Simulation summary

Hf1 N1 (P6_3/mmc, hexagonal) was studied in r2SCAN meta-GGA, where its shear modulus equals 176 GPa and its Young's modulus equals 435 GPa. Measurements on Hf1 N1 (rock salt, Fm-3m) find a shear modulus of 174 GPa and a Young's modulus of 411 GPa. Ge1 Os1 Ru1 Ti1 (P4/nmm, tetragonal) was studied in r2SCAN meta-GGA, where its shear modulus equals 133.6 GPa and its Young's modulus equals 343 GPa. Within r2SCAN meta-GGA, Si1 Tc2 (I4/mmm, tetragonal) is found to have a shear modulus of 151 GPa and a Young's modulus of 387 GPa. Within r2SCAN meta-GGA, Co2 H6 Li1 Nb1 (Fm-3m, cubic) (ISPIN = 1) is found to have a shear modulus of 45 GPa and a Young's modulus of 123 GPa. ordered K0.5Na0.5Si4 (P2/m, monoclinic) was studied in r2SCAN+rVV10, where its shear modulus equals 18 GPa and its Young's modulus equals 46 GPa. Within r2SCAN+rVV10, O6 Re1 V1 (P2_1, monoclinic) is found to have a shear modulus of 55 GPa and a Young's modulus of 121 GPa. Within r2SCAN meta-GGA, Hg1 P1 Pt5 (P4/mmm, tetragonal) is found to have a shear modulus of 57 GPa and a Young's modulus of 157 GPa. Within r2SCAN meta-GGA, Be1 Ru2 V1 (Fm-3m, cubic) is found to have a shear modulus of 98.4 GPa and a Young's modulus of 262 GPa. Within r2SCAN meta-GGA, CaAuIn2 (Cmcm) is found to have a shear modulus of 35 GPa and a Young's modulus of 88 GPa. Within r2SCAN meta-GGA, Be1 Os1 Si1 (I4mm, tetragonal) is found to have a shear modulus of 208 GPa and a Young's modulus of 491 GPa. O2 Pb1 Tl2 (P-3m1, trigonal) was studied in r2SCAN+rVV10, where its shear modulus equals 18 GPa and its Young's modulus equals 46 GPa. B1 N4 Ni1 Sc4 (P4/nmm, tetragonal) was studied in DFT (PBE), where its shear modulus equals 134 GPa and its Young's modulus equals 328 GPa.